optB86b-vdW predicts that ordered PtGe0.5Si0.5 in P21/m has a ΔEf of -0.56 eV per atom. PW91 predicts that a nanosheet of W3S5Se (remark: doubtful: it includes the strain energy of another functional's geometry) has a ΔEf of -0.78 eV per atom. r2SCAN predicts that MnPt2Ni9 in P-3m1 (remark: doubtful: it includes the strain energy of another functional's geometry) has a ΔEf of -0.13 eV per atom. r2SCAN gives ordered Mg0.5Zn0.5Te in R-3m a ΔEf of -0.57 eV per atom. MACE-MPA-0 (machine-learned potential) gives CdHgS2 in R3m a ΔEf of -0.39 eV per atom. r2SCAN predicts that AuScTe2 in P-3m1 has a ΔEf of -0.78 eV per atom. PBE gives CsAu3SbCl in P3m1 a ΔEf of -0.36 eV per atom. PET-OMat-S (machine-learned potential) predicts that Co2Ni2Mn in R-3m has a ΔEf of 0.04 eV per atom. LDA predicts that Ga4TeSeS2 in P3m1 has a ΔEf of -0.59 eV per atom. PBEsol predicts that AlPb2TaO6 in Fm-3m has a ΔEf of -2.32 eV per atom. PBE gives Lu2GaAlO6 in R3 a ΔEf of -2.87 eV per atom. PET-OMat-S (machine-learned potential) gives In2GaAlAs4 in Cm a ΔEf of -0.31 eV per atom. PBE+U gives LiTmV2O6 in C2/c a ΔEf of -2.85 eV per atom. r2SCAN predicts that InAl3O6 in Cm has a ΔEf of -2.92 eV per atom. PBE gives MgMnZnN3 in Cc (spins ferromagnetic) a ΔEf of -0.30 eV per atom. PBEsol predicts that Cs4MgAs2Cl12 in R-3m has a ΔEf of -1.55 eV per atom. TPSS gives Zr4CN3 in Pm-3m a ΔEf of -1.69 eV per atom. PBEsol predicts that Mo4S3Se3Te2 in Pm (remark: doubtful: it includes the strain energy of another functional's geometry) has a ΔEf of -0.67 eV per atom. PW91 predicts that SrSc2HfO6 in P4/mmm (remark: doubtful: it includes the strain energy of another functional's geometry) has a ΔEf of -2.89 eV per atom. LDA gives CdSc2Te4 in I-4 a ΔEf of -0.71 eV per atom. optB86b-vdW gives ordered Sn0.75Si0.25O2 in Cmmm (remark: doubtful: it includes the strain energy of another functional's geometry) a ΔEf of -2.08 eV per atom. rVV10 gives NaLiGa8 in C2/m (remark: doubtful: it includes the strain energy of another functional's geometry) a ΔEf of -0.11 eV per atom. SCAN predicts that CoNi3Si2 in Pmc21 (remark: doubtful: it includes the strain energy of another functional's geometry) has a ΔEf of -0.53 eV per atom. WC predicts that NbW2Re in P4mm (remark: doubtful: it includes the strain energy of another functional's geometry) has a ΔEf of -0.08 eV per atom. PBE+U gives K2CaV4O12 in P4/mmm a ΔEf of -2.54 eV per atom. PBE predicts that VSi5C6 in P3m1 (spins ferromagnetic) (remark: doubtful: it includes the strain energy of another functional's geometry) has a ΔEf of -0.16 eV per atom. SevenNet-0 (machine-learned potential) gives strontiofluorite (SrF2) a ΔEf of -3.92 eV per atom. Measurements on it find a formation enthalpy of -1217 kJ/mol (fluorite). r2SCAN predicts that In3Te4 in Fd-3m has a ΔEf of -0.36 eV per atom. PBEsol gives Mn2OSe in R-3m a ΔEf of -0.62 eV per atom. MACE-MPA-0+D3(BJ) (machine-learned potential) gives MgZnO2 in Pmn21 a ΔEf of -2.21 eV per atom. r2SCAN gives CrTaO4 in Cmmm (remark: doubtful: it includes the strain energy of another functional's geometry) a ΔEf of -2.83 eV per atom. PBE predicts that CrNiTi2O6 in R3 (remark: not the ground state) has a ΔEf of -2.29 eV per atom.